First-principles data

| Compound | System | Functional | Remark | Quadrupole coupling C_Q of ¹⁷O [MHz] |
|---|---|---|---|---|
| InGaZnO4 (amorphous, quench rate = 3 K/ps) | O atom (bonded to 4 In at 2.05 to 2.29 Å), pristine, quenched model 4 | LAK on r2SCAN geometries | such values missed their lab check; a learned potential made the glass | -1.44 |